| Compound | Functional | Remark | ΔE_el for the reaction [eV] | ΔG at 200 °C with each gas at 1 bar [eV] | ΔG at 300 °C with each gas at 1 bar [eV] | ΔG at 400 °C with each gas at 1 bar [eV] |
|---|---|---|---|---|---|---|
| reaction 5/2 Al(C2H5)3(g) + 1/2 [RuF5]2(g) → Ru(s) + 5/2 Al(C2H5)2F(g) + 5/2 C2H4(g) + 5/2 HF(g) | RPBE//rev-vdW-DF2 | this method missed its lab check, putting depositions too far uphill | -5.04 | -8.38 | -9.04 | -9.68 |